| compound | space group | theory | formation energy [eV per atom] | experiment |
|---|---|---|---|---|
| FeB-type TiSi | Pnma | DFT (r2SCAN) | -0.80 | formation enthalpy = -159 kJ/mol |
| K2Mn(PO4)2 | P-3 | r2SCAN+U | -2.38 | - |
| KCd(OCN)3 | Pnma | DFT (r2SCAN) | -0.81 | - |
| Cs2TcF6 | P-3m1 | DFT (r2SCAN) | -2.89 | - |
| BaPtBr5 | C2/c | r2SCAN+rVV10 | -1.25 | - |
| Ni2ZnGa2 | P4/mbm | DFT (r2SCAN) | -0.27 | - |
| TiVN2 | P4/mmm | DFT (r2SCAN) | -1.62 | - |
| Ca2PdSn2 | C2/m | DFT (r2SCAN) | -0.80 | - |
| PdUCl6 | C2/m | r2SCAN+rVV10 | -1.60 | - |
| Cs4GeO4 | P-1 | DFT (r2SCAN) | -1.75 | - |
| La3Ir2Zn4 | C2/m | DFT (r2SCAN) | -0.57 | - |
| K3CrBrF6 | Pbam | r2SCAN+U | -2.75 | - |